DFT results

compound & symmetry & case & theory & remark & directionally averaged hole effective mass (harmonic mean) [m₀] \\
\hline
C$_{16}$H$_{10}$ZnN$_4$O$_2$ & P$\bar{1}$ & ε = +2.4% along [100], all other strain components zero & rVV10 & doubtful & 2.861 \\